Simulation summary

| crystal | method | remark | result | lab value |
|---|---|---|---|---|
| hexagonal Mg(0001)/hexagonal WN(0001) junction, coincidence cell 2 | r2SCAN+rVV10 | - | work of separation 4.09 J/m²; shortest distance across 2.01 Å; contact potential -3.25 eV | - |
| tetragonal YB$_4$(100)/hexagonal Ru(0001) junction | r2SCAN+rVV10 | - | work of separation 3.16 J/m²; shortest distance across 2.21 Å; contact potential -1.39 eV | - |
| Pm-3m RbAu(110) on P-421m BaSe3(100) | r2SCAN+rVV10 with HSE06 band edges | - | valence offset (film less substrate) 0.543 eV; conduction offset (film less substrate) -1.13 eV | - |
| P21/m ZrS3(001) on R-3c GaF3(01-12) | r2SCAN+rVV10 with HSE06 band edges | - | valence offset (film less substrate) 6.54 eV; conduction offset (film less substrate) 0.742 eV | - |
| tetragonal Sn(100)/tetragonal InGaAs$_2$(100) [zincblende (110)] junction | r2SCAN+rVV10 | this method failed a lab check: work of separation | work of separation 0.711 J/m² | - |
| pyrochlore Gd$_2$Sn$_2$O$_7$(110)/cubic BaSnO$_3$(110) heterointerface | r2SCAN+rVV10 with HSE06 band edges | 4f levels left out | valence offset (film less substrate) -0.219 eV; conduction offset (film less substrate) 1.75 eV | - |
| tetragonal MgF$_2$(101)/tetragonal InPS$_4$(100) heterointerface | r2SCAN+rVV10 with HSE06 band edges | - | valence offset (film less substrate) -2.93 eV; conduction offset (film less substrate) 3.23 eV | - |
| junction between GaSb and InAsSb (Sb fraction 0.125) on a (110) GaSb substrate | HSE06+SOC | - | electron barrier from the first layer into the second -0.884 eV; hole barrier from the first layer into the second 0.438 eV; calculated first layer's gap 0.593 eV; calculated second layer's gap 0.147 eV | - |
| orthorhombic BaNb$_2$O$_6$(010)/antifluorite K$_2$S(110) junction | r2SCAN+rVV10 | - | work of separation 0.577 J/m²; shortest distance across 2.60 Å; interface dipole 0.738 eV | - |
| fcc Au(111)/cubic Si(111) interface | r2SCAN+rVV10 with HSE06 band edges | this method failed a lab check: a barrier's change between two metals on one substrate | electron barrier 0.765 eV; hole barrier 0.351 eV | Au on Si: Schottky barrier for electrons 0.79 eV ((001) face, n-type, laterally homogeneous, image-force lowering not corrected, BEEM), Schottky barrier for holes 0.34 eV (p-type, typical value) |
| junction between SiGe (Ge fraction 0.65625) and SiGe (Ge fraction 0.875) on a (001) Ge substrate | HSE06+SOC | - | electron barrier from the first layer into the second 0.197 eV; hole barrier from the first layer into the second -0.123 eV; calculated first layer's gap 0.737 eV; calculated second layer's gap 0.811 eV | - |
| P6/mmm LaCu2(10-11) on C2/m ZnV2O6(10-1) | r2SCAN+rVV10 | this method failed a lab check: work of separation | work of separation 2.24 J/m² | - |
| hexagonal Co(10-10)/tetragonal AlInAs$_2$(100) [zincblende (110)] junction, coincidence cell 2 | r2SCAN+rVV10 | - | shortest distance across 2.28 Å; interface dipole 0.248 eV | - |
| hexagonal TaB$_2$(0001)/cubic Yb(100) junction | r2SCAN+rVV10 | - | work of separation 3.43 J/m²; shortest distance across 2.54 Å | - |
| Pnma GdScO3(001) on F-43m AlAs(110) | r2SCAN+rVV10 with HSE06 band edges | 4f levels left out | valence offset (film less substrate) -2.53 eV; conduction offset (film less substrate) 1.77 eV | - |
| P63/mmc TaS2(0001) on R-3m CuCrO2(11-20) | r2SCAN+rVV10 | - | shortest distance across 2.48 Å; interface dipole 1.69 eV | - |